* NaCuO2 (space group C2/m): r2SCAN+U weighted surface energy of the Wulff shape 0.60 J/m², surface area fraction of the dominant form on the equilibrium crystal shape 48 %, Wulff shape flatness 2.44, elongation of the equilibrium crystal habit 1.2, sphericity of the equilibrium crystal shape 0.76, formation energy of a 5 nm nanoparticle -1.076 eV/atom